DFT results

Calculations on Ti_Al in Al7BN8 (Cm) (alloy with ordered site occupancy, 4b crystallographic site with 4 adjacent nitrogen atoms, 1.90 Å away on average) with r²SCAN (remark: this charge state isn't settled) yield a distance from the Ti atom to its nearest neighbour, N (charge -1) of 1.98 Å and a displacement of the Ti atom from the lattice site (charge -1) of 0.19 Å. With r²SCAN, we obtain for Ti_Si in sinoite (Si2ON2) a distance from the Ti atom to its nearest neighbour, N (charge -3) of 2.00 Å and a displacement of the Ti atom from the lattice site (charge -3) of 0.49 Å. Calculations on Ti_Si in beta-Si3N4 with r²SCAN yield a distance from the Ti atom to its nearest neighbour, N (charge 0) of 1.88 Å, a displacement of the Ti atom from the lattice site (charge 0) of 0.08 Å, a distance from the Ti atom to its nearest neighbour, N (charge -1) of 1.93 Å and a displacement of the Ti atom from the lattice site (charge -1) of 0.20 Å.